the (100) Mg4Ag3 surface (I4/mmm, tetragonal) (5.0 Å thick) was studied in GGA-PBEsol, where its workfunction equals 3.75 eV.

Within GGA-PBEsol, the (100) Ti4NiGe3 surface (I4/mcm, tetragonal) (9.7 Å thick) is found to have a workfunction of 3.89 eV.

A sheet of IrSnS4 (C2/m) (2 layers) was studied in LDA, where its workfunction equals 6.39 eV.

Within GGA-PBEsol, the (110) LaY3In2 surface (Pmc21, orthorhombic) (9.3 Å thick) is found to have a workfunction of 3.52 eV.

Within r²SCAN, the (010) MgTiAu4 surface (Cmmm, orthorhombic) (4.3 Å thick) is found to have a workfunction of 4.77 eV.

Within r2SCAN+SOC, the (100) Ca2Pt2Sn surface (Immm, orthorhombic) (8.9 Å thick) is found to have a workfunction of 3.73 eV.

Within GGA-PBEsol, the (100) CuAl2-type dichromium boride surface (5.1 Å thick) is found to have a workfunction of 3.91 eV. In experiments on Cr2B (phase not stated), the work function is 2.46 eV (thermionic emission).

The (010) surface of ScZr4In (Cmmm) (14.1 Å film) was studied in r2SCAN+SOC, where its workfunction equals 3.91 eV.

the (110) Cs2HgF6 surface (Fm-3m, cubic) (9.6 Å thick) was studied in GGA-PBEsol, where its workfunction equals 7.25 eV.

the (10-10) MgY4Zn2Al surface (R-3m, rhombohedral) (5.9 Å thick) was studied in GGA-PBEsol, where its workfunction equals 3.32 eV.

An isolated sheet of Ag2CrBr6 (R-3, rhombohedral) (2 layers thick) was studied in r2SCAN+rVV10, where its workfunction equals 6.53 eV.

the (001) CrPdAs surface (Pnma, orthorhombic) (3.8 Å thick) was studied in HSE, where its workfunction equals 4.40 eV.

Within GGA-PBEsol, the (110) surface of Fe5GaAl4 (P4/mmm) (6.0 Å film) is found to have a workfunction of 4.81 eV.

Within GGA-PBEsol, the (0001) Au6Zn8Ga surface (R-3, rhombohedral) (10.7 Å thick) is found to have a workfunction of 4.37 eV.

Within BEEF-vdW, the (10-10) Hf3AuCu2Zn3 surface (P-62m, hexagonal) (12.0 Å thick) is found to have a workfunction of 4.04 eV.

Within HSE, the (110) surface of Ca2LaIr (Pnma) (8.9 Å film) is found to have a workfunction of 2.76 eV.

Within HSE, the (10-10) Mo2Zn surface (P-3m1, trigonal) (7.7 Å thick) is found to have a workfunction of 3.68 eV.

Within r²SCAN, the (11-20) Ti4RuAlN2 surface (P-6m2, hexagonal) (7.3 Å thick) is found to have a workfunction of 3.44 eV.

Within r²SCAN, the (100) CsCo2P2 surface (I4/mmm, tetragonal) (3.6 Å thick) is found to have a workfunction of 4.03 eV.

Within GGA-PBEsol, the (11-20) BaCu2In surface (R-3m, rhombohedral) (9.0 Å thick) is found to have a workfunction of 3.33 eV.

Within GGA-PBEsol, the (11-20) Ti4C2AsP surface (P-6m2, hexagonal) (4.7 Å thick) is found to have a workfunction of 4.02 eV.

the (100) GdScSi surface (I4/mmm, tetragonal) (4.2 Å thick) was studied in PBEsol+SOC, where its workfunction equals 3.06 eV.

the (010) RbKPt2O4 surface (Amm2, orthorhombic) (4.7 Å thick) was studied in LDA (remark: doubtful), where its workfunction equals 3.00 eV.

Within r²SCAN, the (110) Mg3HfPd4 surface (P4/mmm, tetragonal) (6.9 Å thick) is found to have a workfunction of 4.13 eV.

Within r²SCAN, the (100) BaVNiAs2 surface (I-4m2, tetragonal) (7.9 Å thick) is found to have a workfunction of 3.64 eV.

The (110) surface of CaZn2Al2 (P4/nmm) (8.3 Å film) was studied in LDA, where its workfunction equals 4.03 eV.

the (001) HfNb2Sb surface (Cmcm, orthorhombic) (3.6 Å thick) was studied in GGA-PBEsol, where its workfunction equals 3.73 eV.

the (110) Ti3MoSi4 surface (Cmc21, orthorhombic) (11.7 Å thick) was studied in WC, where its workfunction equals 4.46 eV.

the (100) Pd8Au2Te surface (C2/m, monoclinic) (13.7 Å thick) was studied in r2SCAN+SOC, where its workfunction equals 5.08 eV.

The (100) surface of AgCu2Al2 (P4/mbm) (7.1 Å film) was studied in HSE, where its workfunction equals 4.52 eV.

the (100) CaPt2Ga2 surface (I4/mmm, tetragonal) (8.2 Å thick) was studied in r2SCAN+rVV10, where its workfunction equals 3.93 eV.

Within HSE, a slab model of the (11-20) surface of HfTiNi2 (thickness t ≈ 8 Å (ordered-cell indices), Co substitution at the outermost Ni sites) is found to have a workfunction of 4.01 eV.